DFT results

[r2SCAN meta-GGA] CaInGa (No. 187): mean Bader basin volume (Ca) = 14.7 Å³, mean Bader basin volume (In) = 31.0 Å³, mean Bader basin volume (Ga) = 26.2 Å³